1. glassy InGaZnO4, In atom (bonded to 6 O; 2.60 Å from the defect) at interstitial H (charge +1; as a hydroxyl; nearest metals Ga at 2.5 Å, In at 2.6 Å, In at 2.8 Å, Zn at 2.8 Å and Ga at 2.8 Å): DFT-r2SCAN (remark: such values missed their lab check, which had only other elements; a learned potential made the glass) C_Q(¹¹⁵In) 162 MHz, electric field gradient asymmetry parameter 0.73